[r2SCAN+D4] Mo2 O8 Te1 [P-3m1]: volumetric mass density = 4.22 g/cm^3, formation energy with respect to competing phases = 117 meV atom⁻¹